compound, space group, method, result, lab value
Pt₃HgIn₂, "P6̄m2, no. 187", r²SCAN+rVV10, theoretical density 13.78 g/cm^3; cohesive energy per atom 4.51 eV per atom; density of states at the Fermi energy 0.189 per eV per atom, -
Mo3Al2Si4, C222, r²SCAN, theoretical density 6.03 g/cm^3; energy above the lowest-energy combination of other phases 5 meV per atom; cohesive energy per atom 5.18 eV per atom; density of states at the Fermi energy 0.46 per eV per atom, -
Ge2Br, P-3m1, r²SCAN+D4, theoretical density 4.57 g/cm^3; energy above the lowest-energy combination of other phases 22 meV per atom, -
Lu₄PNCl₄, "P3̄m1, no. 164", r²SCAN+rVV10, theoretical density 7.07 g/cm^3; energy above the lowest-energy combination of other phases 47 meV per atom; cohesive energy per atom 5.39 eV per atom; density of states at the Fermi energy 0.22 per eV per atom, -
RuRhSb2, P21/m, r²SCAN, theoretical density 10.00 g/cm^3; energy above the lowest-energy combination of other phases -1 meV per atom; cohesive energy per atom 4.57 eV per atom; density of states at the Fermi energy 0.20 per eV per atom, -
Zr₆RhPb₂, "P6̄2m, no. 189", r²SCAN, theoretical density 8.74 g/cm^3; energy above the lowest-energy combination of other phases -12 meV per atom; cohesive energy per atom 5.46 eV per atom; density of states at the Fermi energy 0.96 per eV per atom, -
BaCaAs₂O₇, "P2₁/c, no. 14", r²SCAN+rVV10, theoretical density 4.11 g/cm^3; energy above the lowest-energy combination of other phases 32 meV per atom; cohesive energy per atom 5.08 eV per atom, -
Th₃RhAl₅, "P6̄2m, no. 189", r²SCAN, theoretical density 7.79 g/cm^3; energy above the lowest-energy combination of other phases 37 meV per atom; cohesive energy per atom 5.19 eV per atom; density of states at the Fermi energy 0.36 per eV per atom, -
Ca₅Ge₃, "I4/mcm, no. 140", r²SCAN, theoretical density 3.17 g/cm^3; energy above the lowest-energy combination of other phases 1 meV per atom; cohesive energy per atom 3.49 eV per atom; density of states at the Fermi energy 0.21 per eV per atom, "density = 3.16 g/cm³ (Cr5B3 type, single crystal, X-ray density)"
W₂ReSi₂, "I4/mmm, no. 139", r²SCAN, theoretical density 14.36 g/cm^3; cohesive energy per atom 6.70 eV per atom; density of states at the Fermi energy 0.515 per eV per atom, -
P₈O₁₇, "Pm, no. 6", r²SCAN, theoretical density 2.59 g/cm^3; energy above the lowest-energy combination of other phases 71 meV per atom; cohesive energy per atom 4.96 eV per atom, -
Na₅Li₄Ta₃S₁₂, "I4̄2m, no. 121", r²SCAN, theoretical density 2.98 g/cm^3; cohesive energy per atom 4.30 eV per atom, -
ScHfSb, "I4/mmm, no. 139", r²SCAN, theoretical density 8.42 g/cm^3; energy above the lowest-energy combination of other phases 34 meV per atom; cohesive energy per atom 5.05 eV per atom; density of states at the Fermi energy 0.92 per eV per atom, -
NaMgPtH₆, "F4̄3m, no. 216", r²SCAN, theoretical density 5.19 g/cm^3; cohesive energy per atom 2.74 eV per atom; density of states at the Fermi energy 0.19 per eV per atom, -
BaCaAs, I4/mmm, r²SCAN+rVV10, theoretical density 4.36 g/cm^3; cohesive energy per atom 3.68 eV per atom; density of states at the Fermi energy 0.226 per eV per atom, -
NbReO₆, "R3, no. 146", vdW-DF-cx, theoretical density 5.86 g/cm^3, -
KLiSe, P63/mmc, r²SCAN+rVV10, theoretical density 2.76 g/cm^3; energy above the lowest-energy combination of other phases 50 meV per atom; cohesive energy per atom 3.11 eV per atom, -
CuZrTaS₅, "P2₁/m, no. 11", r²SCAN+rVV10, theoretical density 4.97 g/cm^3; energy above the lowest-energy combination of other phases 41 meV per atom; cohesive energy per atom 5.43 eV per atom, -
layered perovskite K₂MgF₄, -, r²SCAN+rVV10, theoretical density 2.93 g/cm^3; energy above the lowest-energy combination of other phases -1 meV per atom; cohesive energy per atom 4.47 eV per atom, density = 2.88 g/cm³ (pycnometry)
ZnAl₂, "Immm, no. 71", r²SCAN, theoretical density 4.23 g/cm^3; cohesive energy per atom 2.84 eV per atom; density of states at the Fermi energy 0.357 per eV per atom, -
AcPb₂Bi, "P4/mmm, no. 123", r²SCAN, theoretical density 10.82 g/cm^3; energy above the lowest-energy combination of other phases 103 meV per atom; cohesive energy per atom 3.41 eV per atom; density of states at the Fermi energy 0.66 per eV per atom, -
BiSbS₂I₂, "Pmn2₁, no. 31", r²SCAN, theoretical density 5.56 g/cm^3; energy above the lowest-energy combination of other phases -1 meV per atom; cohesive energy per atom 2.64 eV per atom, -
PtTe, "R3̄m, no. 166", r²SCAN+rVV10, theoretical density 11.62 g/cm^3; energy above the lowest-energy combination of other phases -6 meV per atom; cohesive energy per atom 4.64 eV per atom; density of states at the Fermi energy 0.46 per eV per atom, -
distrontium cuprate, "Immm, no. 71", r²SCAN, theoretical density 5.49 g/cm^3; energy above the lowest-energy combination of other phases -38 meV per atom; cohesive energy per atom 4.97 eV per atom, -